First-principles data

With r2SCAN, we obtain for a Zn atom (bonded to 4 O at 1.87 to 2.38 Å) in amorphous Ga-Zn oxide (Ga:Zn = 1:5) (defect-free, quenched sample 7) (remark: such values missed their lab check; a learned potential made the glass) a quadrupole coupling C_Q of ⁶⁷Zn of 42.3 MHz and a field-gradient asymmetry η of 0.61. Calculations on a Zn atom (bonded to 5 O; 2.77 Å from the defect) at an O vacancy (charge +2; the missing O was bonded to 2 Ga and 2 Zn; nearest metals Ga at 2.2 Å, Ga at 2.4 Å, Zn at 2.5 Å, Zn at 2.8 Å and Ga at 3.4 Å) in amorphous Ga-Zn mixed oxide with a molar Ga-to-Zn ratio of 5:1 with LAK on r2SCAN geometries (remark: such values missed their lab check; a learned potential made the glass) yield a quadrupole coupling C_Q of ⁶⁷Zn of -10.0 MHz. With r2SCAN, we obtain for a Zn atom (bonded to 4 O; 3.14 Å from the defect) at interstitial H (charge -1; as a hydroxyl; nearest metals Zn at 2.6 Å, In at 2.7 Å, Ga at 2.8 Å, In at 2.9 Å and In at 2.9 Å) in amorphous In-Ga-Zn oxide (In:Ga:Zn = 5:1:6) (remark: such values missed their lab check; a learned potential made the glass; it may ionize in a larger cell; metals trap two of the electrons, and in HSE06 such forms are almost never as stable as charge +1) a quadrupole coupling C_Q of ⁶⁷Zn of 10.9 MHz and a field-gradient asymmetry η of 0.43. Calculations on a Zn atom (bonded to 4 O at 1.93 to 2.29 Å) in amorphous 2:1:2 indium-gallium-zinc oxide (defect-free, quenched sample 7) with r2SCAN (remark: such values missed their lab check; a learned potential made the glass) yield a quadrupole coupling C_Q of ⁶⁷Zn of 35.0 MHz and a field-gradient asymmetry η of 0.65. With r2SCAN, we obtain for a Zn atom (bonded to 4 O; 3.98 Å from the defect) at an O vacancy with one H 3.5 Å away (charge -1; as H on metal; the missing O was bonded to 1 In and 3 Zn; the metals nearest to the vacant site are In at 1.6 Å, Zn at 1.9 Å, Zn at 2.6 Å, Zn at 2.6 Å and Zn at 3.0 Å) in amorphous In-Zn mixed oxide with a molar In-to-Zn ratio of 1:5 (remark: such values missed their lab check; a learned potential made the glass; metals trap two of the electrons, and in HSE06 such forms are almost never as stable as charge +1; includes a lasting rearrangement of the glass) a quadrupole coupling C_Q of ⁶⁷Zn of 44.8 MHz and a field-gradient asymmetry η of 0.29. Calculations on a Zn atom (bonded to 4 O; 2.31 Å from the defect) at an O vacancy (charge 0; the missing O was bonded to 1 Ga and 3 Zn; nearest metals Zn at 1.6 Å, Zn at 1.7 Å, Ga at 1.8 Å, Zn at 2.3 Å and Zn at 3.5 Å) in amorphous Ga-Zn mixed oxide with a molar Ga-to-Zn ratio of 1:2 with r2SCAN (remark: such values missed their lab check; a learned potential made the glass) yield a quadrupole coupling C_Q of ⁶⁷Zn of 29.0 MHz and a field-gradient asymmetry η of 0.55. Calculations on a Zn atom (bonded to 3 O and 1 H; to 4 O without the defect; 1.90 Å from the defect) at an O vacancy holding one H (charge -1; as H on metal; the missing O was bonded to 2 Ga and 2 Zn; nearest metals Ga at 1.1 Å, Ga at 1.7 Å, Zn at 2.3 Å, Zn at 2.4 Å and Zn at 3.5 Å) in amorphous Ga-Zn mixed oxide with a molar Ga-to-Zn ratio of 1:1 with HSE06 on r2SCAN geometries (remark: such values missed their lab check; a learned potential made the glass; metals trap two of the electrons) yield a quadrupole coupling C_Q of ⁶⁷Zn of 39.5 MHz. With HSE06 on r2SCAN geometries, we obtain for a Zn atom (bonded to 4 O at 2.00 to 2.08 Å) in amorphous In-Zn oxide (In:Zn = 1:1) (defect-free, quenched sample 6) (remark: such values missed their lab check; a learned potential made the glass) a quadrupole coupling C_Q of ⁶⁷Zn of 25.1 MHz. With r2SCAN, we obtain for a Zn atom (bonded to 4 O at 1.98 to 2.04 Å) (the higher in coupling of 2 such) in amorphous In-Zn oxide (In:Zn = 1:2) (defect-free, quenched sample 7) (remark: such values missed their lab check; a learned potential made the glass) a quadrupole coupling C_Q of ⁶⁷Zn of -9.4 MHz and a field-gradient asymmetry η of 0.66. Calculations on a Zn atom (bonded to 4 O at 1.97 to 2.02 Å) in amorphous Ga-Zn oxide (Ga:Zn = 2:1) (defect-free, quenched sample 6) with r2SCAN (remark: such values missed their lab check; a learned potential made the glass; the sign means little, as η is near 1) yield a quadrupole coupling C_Q of ⁶⁷Zn of -5.8 MHz and a field-gradient asymmetry η of 0.92. Calculations on a Zn atom (bonded to 3 O; to 4 O without the defect; 3.16 Å from the defect) at an O vacancy holding two H (charge 0; as two H on metals; the missing O was bonded to 4 Zn; nearest metals Zn at 1.7 Å, Zn at 2.0 Å, Zn at 2.5 Å, Zn at 3.1 Å and Zn at 3.4 Å) in amorphous In-Zn oxide (In:Zn = 1:3) with HSE06 on r2SCAN geometries (remark: such values missed their lab check; a learned potential made the glass; includes a lasting rearrangement of the glass) yield a quadrupole coupling C_Q of ⁶⁷Zn of 53.4 MHz. Calculations on a Zn atom (bonded to 5 O at 1.95 to 2.32 Å) in amorphous In-Zn mixed oxide with a molar In-to-Zn ratio of 2:1 (defect-free, quenched sample 7) with HSE06 on r2SCAN geometries (remark: such values missed their lab check; a learned potential made the glass) yield a quadrupole coupling C_Q of ⁶⁷Zn of -10.6 MHz.